First-principles data

* wurtzite AlN [#186], Zn–Si complex (Zn_Al–Si_Al), charge +1, spin 1/2, about C1 symmetry, nucleus: Zn with 4 N at 1.95 to 2.22 Å, part of the defect, 2.22 Å from the atom with the most spin: HSE06 (remark: the isotropic part lacks core polarization) a_iso(⁶⁷Zn) -53.1 MHz, axial hyperfine parameter b(⁶⁷Zn) (where A∥ = a + 2b) 8.72 MHz